Computed values

Compound, Space group, Functional, Result
TiTaV2O9I, No. 85, r2SCAN+rVV10, net spin moment 0.0 Bohr magnetons per atom
Ca2CuSi3(11-21) surface, No. 191, r2SCAN, surface energy 1.1 J/m²